First-principles data

GGA-PBE run on ordered PbS₀.₂Se₀.₂Te₀.₆ [I4mm, tetragonal], -1.6% [001] uniaxial strain finished: lattice parameter a = 4.541 Å, c-axis lattice parameter = 31.44 Å, density ρ = 7.838 g/cm³, mean nearest-neighbour distance = 3.072 Å, minimum first-shell coordination distance d_min of Se = 2.981 Å, maximum distance from Se to its first-shell neighbors = 3.213 Å
GGA-PBE run on Cu2AlGaO4 [P-3m1] finished: lattice parameter a = 2.951 Å, c-axis lattice parameter = 11.50 Å, density ρ = 5.510 g/cm³, mean nearest-neighbour distance = 1.902 Å